VTa$_8$ (space group I4/mmm, tetragonal), Sc incorporated on the Ta sublattice (14-fold site), 1/24 substitution | PET-OMAD-S (machine-learned potential) | energy of substitution: 0.69 eV
HgCu$_2$SiS$_3$Se (space group Cm, monoclinic) | MS0 (remark: doubtful: it includes the strain energy of another functional's geometry) | formation energy: -0.35 eV per atom
Ni$_3$MgB (space group Pm$\bar{3}$m, cubic) | mBEEF (remark: doubtful: the average over energy may be far from the value at the Fermi level itself, and can even change the other way) | DOS near E$_F$ (about ±0.4 eV): 0.535 states/eV per atom
Zn$_3$Au$_2$Sc$_2$, (100) thin film, roughly 9 angstroms thick, using the ordered phase's crystallographic axes, outermost gold atoms replaced by copper | vdW-DF-C09 | theoretical energy gap: 0.00 eV
K2NiF4-type ZrBa$_2$O$_4$, Ta incorporated on the Zr sublattice, 1/5 substitution | DFT-r2SCAN | a: 4.189 Å | c-axis length: 13.40 Å | average of the 6 shortest interatomic distances from the doping site: 2.021 Å | volume change per atom: -0.875 %
Ba5Nb4O15 (space group P-3m1), Mn substituting for Nb (3-fold site), 1 in 4 | DFT-r2SCAN (remark: doubtful) | energy of substitution: 5.55 eV
MoW$_4$S$_7$Se$_3$ (space group Cm, monoclinic), nanosheet, thickness of 2 layers | rVV10 | theoretical energy gap: 1.17 eV
brookite (TiO$_2$), (010) facet, 9.2 Å thick | DFT-HSE06 | theoretical min. direct gap: 4.107 eV; vs expt.: bulk TiO2 (brookite, Pbca): band gap 3.0 eV
Ta$_2$C (space group Pnma, orthorhombic) | DFT-PBEsol | DOS near E$_F$ (about ±0.4 eV): 0.260 states/eV per atom | Voigt–Reuss–Hill shear modulus: 157.9 GPa | E$_{VRH}$: 397.7 GPa | VRH Poisson's ratio: 0.259 | longitudinal wave speed c$_L$ in a polycrystal: 5.647 km/s | transverse acoustic velocity v$_T$ in polycrystalline form: 3.219 km/s
CuRh$_4$Sc$_3$ (space group R$\bar{3}$m, rhombohedral), neutral antisite Sc on the Rh sublattice (14-fold site), 32-atom simulation cell | DFT-r2SCAN | average outward displacement of the defect's nearest neighbors: 0.035 Å | greatest distance moved by any host atom: 0.172 Å
CdI2-type NiO$_2$, In incorporated on the Ni sublattice, 1/9 substitution | rVV10 | energy of substitution: 0.67 eV
MoBa$_2$O$_4$ (space group I4/mmm, tetragonal), neutral B interstitial, 35-atom simulation cell | TM | DOS near E$_F$ (about ±0.4 eV): 0.375 states/eV per atom
PdRb$_2$SSe (space group Imm2, orthorhombic), (100) facet, 3.7 Å thick | DFT-PBEsol | surface energy γ: 0.59 J/m²
Ba3IrO6, (010) film, about 12 Å thick (on the ordered crystal's own axes) | DFT-r2SCAN (remark: not the ground state) | ionization potential: 3.88 eV
ReWS$_4$ (space group Pmmn, orthorhombic) | vdW-DF-cx | DOS near E$_F$ (about ±0.4 eV): 0.406 states/eV per atom
fcc Rh, neutral Rh self-interstitial, 27 atoms per supercell, pure elements as reference | DFT-PBEsol | energy of formation: 8.43 eV